First-principles data

KNbN2 (Pbca), (102) surface / r2SCAN / surface formation energy 1.37 J m-2
Nb$_3$Ni (Fm$\bar{3}$m) / r2SCAN+rVV10 / formation energy from the elements 0.04 eV atom⁻¹
Hf$_4$AuC$_2$N (R$\bar{3}$m), Ni in an interstitial position (Ni$_{i}$) / PBEsol / binding energy E$_b$ of one inserted Ni atom -0.45 eV / volume occupied by a single inserted Ni atom 8.4 Å^3 / Δμ$_{tot}$ of the cell upon incorporation of a single Ni atom 0.00 Bohr magnetons
NbTe$_2$ (niobium(IV) telluride) (P6$_3$/mmc), nonmagnetic calculation / r2SCAN+D4 / ρ 6.94 g/cm3 / N(E$_F$) 1.106 per eV per atom; vs experimental value: NbTe2 (C2/m): density 7.62 g/cm³
AgZnGaSe$_3$ (C222$_1$), (100) surface plane / r2SCAN+rVV10 / surface formation energy 0.56 J m-2
Y$_{10}$Pb$_3$Sn$_3$ (P$\bar{6}$2m) / r2SCAN / volume per atom 29.0 Å3/atom
Ni$_{15}$RhSi$_8$O$_{32}$ (P$\bar{1}$) / r2SCAN+U / incompressibility 223 GPa
SrAg$_8$Al$_4$ (I4/mmm) / r2SCAN / volume per atom 18.2 Å3/atom
Ag2MgGeSe4 (I-4) / DD-r2SCANH with spin-orbit coupling / theoretical band-gap energy 1.75 eV
inverse perovskite lithium strontium hydride / r2SCAN / theoretical E$_g$^dir 3.45 eV
Ga7Rh8RuF48 (R-3) / r2SCAN0 (remark: the magnetic order is undecided) / net spin moment 0.02 μB per atom
Cu$_{16}$Ga$_{15}$WSe$_{24}$S$_8$ (P1) / r2SCAN (remark: the magnetic order is undecided) / largest local moment 0.49 Bohr magnetons / μ_0M_s 0.01 T / energy change from FM to the most stable non-FM ordering 0.0 meV per magnetic atom
stannite Ag$_2$CdSnS$_4$, (001) surface plane / r2SCAN+rVV10 / ionisation energy 5.53 eV
ThSi (thorium monosilicide) (Pnma), (211) surface plane / r2SCAN / surface formation energy 1.26 J m-2
Y2ZrO5 (P21/c) / r2SCAN / theoretical band-gap energy 5.11 eV
Hf5Al2C3 (R-3m), (01-12) surface / r2SCAN / surface formation energy 2.02 J m-2
LaPd2Zn9 (I41/amd) / r2SCAN / shear modulus μ 34 GPa / Young's modulus 93 GPa
Ca$_{11}$Al$_{14}$O$_{32}$ (C2), (31$\bar{2}$) surface plane / r2SCAN (remark: may be polar) / surface formation energy 1.31 J m-2
pyrochlore Lu$_2$Ru$_2$O$_7$ / r2SCAN (remark: the magnetic order is undecided) / net spin moment 0.00 μB per atom
ScMoN2 (C2/m), (101) surface / r2SCAN / surface formation energy 1.49 J m-2
Hf$_2$TiC$_3$ (P$\bar{3}$m1), Cl in an interstitial position (Cl$_{i}$) / r2SCAN / Δμ$_{tot}$ of the cell upon incorporation of a single Cl atom 0.00 Bohr magnetons
KAgS (Pnma) / r2SCAN / shear modulus μ 6 GPa / Young's modulus 17 GPa
Zr3Al (Pm-3m), (100) surface / r2SCAN (remark: on the Zr side of (100), with the saddle 0.71 eV below the gas) / energy barrier for dissociating gaseous H$_2$O on the surface (r²SCAN) 0.00 eV
Sr$_2$OS (P4/nmm) / r2SCAN+rVV10 / formation energy from the elements -2.62 eV atom⁻¹